Simulation summary

GaMn2Ge(102) in P2_1
functional: r²SCAN
surface energy: 1.09 J/m2

zircon-type ScAsO4, temperature: 300
functional: Boltzmann equation in PET-MAD, on a structure that the potential relaxed and DFT didn't
mean lattice thermal conductivity at 300 K by the Boltzmann equation in a learned potential: 10.63 W/(m K)
lattice thermal conductivity in its best direction at 300 K by the Boltzmann equation in a learned potential: 13.29 W/(m K)
lattice thermal conductivity in its worst direction at 300 K by the Boltzmann equation in a learned potential: 9.30 W/(m K)
ratio of the best direction's lattice thermal conductivity to the worst's at 300 K by the Boltzmann equation in a learned potential: 1.43
mean lattice thermal conductivity with one isotope of each element at 300 K by the Boltzmann equation in a learned potential: 10.65 W/(m K)
mean width of the phonons, as a share of their frequency, at 300 K by the Boltzmann equation in a learned potential: 1.57 %